According to DFT (PBEsol), NiPt (I4$_{1}$/amd, No. 141) has a room-temperature resistivity of 6.3 μΩ cm. According to r2SCAN meta-GGA, BaIn$_{2}$SnZn (I4mm, No. 107) has a room-temperature resistivity of 32.0 μΩ cm. According to r2SCAN meta-GGA, Co$_{2}$HfSi$_{2}$ (I4/mmm, No. 139) has a room-temperature resistivity of 12.0 μΩ cm. According to PBEsol with spin–orbit coupling, ZrI3 (P63/mcm) has a room-temperature resistivity of 210.0 μΩ cm. According to r2SCAN meta-GGA, AuInZr$_{6}$ (Pm$\bar{3}$, No. 200) has a room-temperature resistivity of 49.0 μΩ cm. According to DFT (PBEsol), Co4Pt3 (I4/mmm) has a room-temperature resistivity of 5.0 μΩ cm. According to PBEsol with spin–orbit coupling, L12 Ir$_{3}$Zr (Pm$\bar{3}$m, No. 221) has a room-temperature resistivity of 12.0 μΩ cm. According to PBEsol with spin–orbit coupling, TiP-type AsHf has a room-temperature resistivity of 40.0 μΩ cm.